{"compound": "FeB", "space_group": "Cmcm", "system": "double counting: fixed, bands: r2scan, kelvin: 600", "method": "r2SCAN+DMFT at 600 K with a fixed double counting, paramagnetic", "paramagnetic DMFT band gap [eV]": 0.0, "largest long-time local moment (z component, paramagnetic DMFT) [Bohr magnetons]": 0.66, "highest DMFT-calculated instantaneous local moment along the quantization axis [Bohr magnetons]": 1.78, "experiment": "FeB (Pnma): band gap = 0 eV (a metal, no gap)"}